First-principles data

crystal  case  functional  remark  result
Fm-3m YSe(100) on P-4m2 AlGaAs2(001) [zincblende (100)]  -  r2SCAN+rVV10 with HSE06 band edges  this method failed a lab check: a barrier's change between two metals on one substrate  barrier height ΦBn 0.25 eV; barrier height ΦBp 1.50 eV
interfacial W occupying the Ti site in the C54-TiSi₂(311)/Si(111) contact  1.3 x 10^14 cm^-2  HSE  a nearly equal site gives another shift; an idealized interface; the same calculation in r2SCAN failed its lab check  ΦBn 0.38 eV; Schottky barrier height for holes 0.77 eV
V₂AlC(0001) deposited on Sb₂AsS₂(201̄)  -  r2SCAN+rVV10 with HSE06 band edges  this method failed a lab check: a barrier's change between two metals on one substrate  barrier height ΦBn 0.38 eV; barrier height ΦBp 0.23 eV
CaPb₃ deposited on diamond(110)  -  r2SCAN with HSE06 band edges  this method failed its lab check  barrier height ΦBn 3.80 eV; barrier height ΦBp 1.50 eV
1L PtS₂/ZrN(100) interface  -  r2SCAN+rVV10 with HSE06 band edges  the sheet didn't stay whole; this method failed a lab check: a barrier's change between two contacts, against spectra  barrier height ΦBn 1.001 eV; barrier height ΦBp 1.65 eV
1L PdS₂/Ta(110) interface  -  r2SCAN+rVV10 with HSE06 band edges  the sheet didn't stay whole; this method failed a lab check: a barrier's change between two contacts, against spectra  barrier height ΦBn 1.325 eV; barrier height ΦBp 0.912 eV
PdCu₃(100) deposited on triclinic HfZrO₄(001) [baddeleyite (001)]  -  r2SCAN+rVV10 with HSE06 band edges  this method failed a lab check: a barrier's change between two metals on one substrate  barrier height ΦBn 1.52 eV; barrier height ΦBp 3.85 eV
VNi2Ga on H-terminated diamond(111)  -  r2SCAN with HSE06 band edges  this method failed its lab check  barrier height ΦBn 4.81 eV; barrier height ΦBp 0.49 eV
Pm-3m CuAu3(100) on R3m InSe(0001)  -  r2SCAN+rVV10 with HSE06 band edges  this method failed a lab check: a barrier's change between two metals on one substrate  barrier height ΦBn -0.10 eV; barrier height ΦBp 1.23 eV
Be deposited on ZnS(110)  -  r2SCAN with HSE06 band edges  this method failed a lab check: a barrier's change between two contacts on one III–V crystal; this method failed a lab check: a barrier's change between two nitrides or other such compounds on Si or Ge  barrier height ΦBn 1.03 eV; barrier height ΦBp 2.32 eV
Ti₅Si₃(0001) deposited on Si(111)  -  r2SCAN+rVV10 with HSE06 band edges  this method failed a lab check: a barrier's change between two metals on one substrate  barrier height ΦBn 0.38 eV; barrier height ΦBp 0.74 eV
VH₂(111) deposited on rhombohedral LaAlO₃(0001)  -  r2SCAN+rVV10 with HSE06 band edges  this method failed a lab check: a barrier's change between two metals on one substrate  barrier height ΦBn 0.39 eV; barrier height ΦBp 4.86 eV
ZrSiSe(001) deposited on SnO₂(100)  -  r2SCAN+rVV10 with HSE06 band edges  this method failed a lab check: a barrier's change between two metals on one substrate  barrier height ΦBn -0.30 eV; barrier height ΦBp 3.15 eV
WC(101̄1) deposited on La₂GeI₂(0001)  -  r2SCAN+rVV10 with HSE06 band edges  this method failed a lab check: a barrier's change between two metals on one substrate  barrier height ΦBn -0.08 eV; barrier height ΦBp 0.71 eV
Ni(111)/BaF₂(111) (fluorite type) interface  -  r2SCAN+rVV10 with HSE06 band edges  -  barrier height ΦBn 3.50 eV
NdTe(100) deposited on Si₂N₂O(110)  -  r2SCAN+rVV10 with HSE06 band edges  this method failed a lab check: a barrier's change between two metals on one substrate; 4f levels left out  barrier height ΦBn 3.44 eV; barrier height ΦBp 3.21 eV
1L SnS₂/Bi(011̄2) interface  -  r2SCAN+rVV10 with HSE06 band edges  this method failed a lab check: a barrier's change between two contacts, against spectra  barrier height ΦBn 0.229 eV; barrier height ΦBp 2.234 eV
Zn deposited on O-terminated diamond(111)  -  r2SCAN with HSE06 band edges  this method failed its lab check  barrier height ΦBn 4.17 eV; barrier height ΦBp 1.13 eV
Nb₃Ga deposited on diamond(001)  -  r2SCAN with HSE06 band edges  this method failed its lab check  barrier height ΦBn 3.64 eV; barrier height ΦBp 1.65 eV
TaNi3 on InGaP2(001)  -  r2SCAN with HSE06 band edges  this method failed its lab check  barrier height ΦBn 0.83 eV; barrier height ΦBp 0.90 eV
hydrogen on an interstitial interface site of a TiSi(010) film on Si(110)  1.59 x 10^14 cm^-2  r²SCAN  an idealized interface; this method failed its lab check  ΦBn 0.35 eV; Schottky barrier height for holes 0.43 eV
GaN channel with an a-Ho₀.₆Hf₀.₄O₁.₇ dielectric  -  r2SCAN with hybrid band edges  a learned potential made the glass; this method failed a lab check: barrier for electrons; 4f levels left out  CBO (Ho₀.₆Hf₀.₄O₁.₇ relative to GaN) 1.693 eV
4H-SiC channel with an a-Sc₀.₈Hf₀.₂O₁.₆ dielectric  -  r2SCAN with hybrid band edges  a learned potential made the glass; this method failed a lab check: barrier for electrons  CBO (Sc₀.₈Hf₀.₂O₁.₆ relative to 4H-SiC) 0.547 eV
RuAl on GaP(001)  -  r2SCAN with HSE06 band edges  this method failed a lab check: a barrier's change between two contacts on one III–V crystal; this method failed a lab check: a barrier's change between two nitrides or other such compounds on Si or Ge  barrier height ΦBn 1.42 eV; barrier height ΦBp 0.82 eV
VB deposited on Ge(111)  -  r2SCAN with HSE06 band edges  this method failed its lab check  barrier height ΦBn 0.64 eV; barrier height ΦBp 0.01 eV
Ru(0001) on CdF2(111) (fluorite structure)  -  r2SCAN+rVV10 with HSE06 band edges  -  barrier height ΦBn 0.63 eV
CuAu(101)/HfSiO₄(100) (zircon type) interface  -  r2SCAN+rVV10 with HSE06 band edges  -  barrier height ΦBn 2.73 eV
Pt(111) on WO3(010) (monoclinic tungsten trioxide structure)  -  r2SCAN+rVV10 with HSE06 band edges  -  barrier height ΦBn 0.13 eV
MnIr(110) deposited on c-BN(110)  -  r2SCAN+rVV10 with HSE06 band edges  this method failed a lab check: a barrier's change between two metals on one substrate  barrier height ΦBn 3.28 eV; barrier height ΦBp 2.51 eV
LaTe deposited on 6H-SiC(0001)  -  r2SCAN with HSE06 band edges  this method failed its lab check  barrier height ΦBn 1.05 eV; barrier height ΦBp 1.86 eV
SrTl(110) deposited on LiB₃O₅(100)  -  r2SCAN+rVV10 with HSE06 band edges  this method failed a lab check: a barrier's change between two metals on one substrate  barrier height ΦBn 2.67 eV; barrier height ΦBp 5.75 eV
Mo(110)/TiO2-terminated BaTiO₃(001) (cubic perovskite type) interface  -  r2SCAN+rVV10 with HSE06 band edges  -  barrier height ΦBn 0.07 eV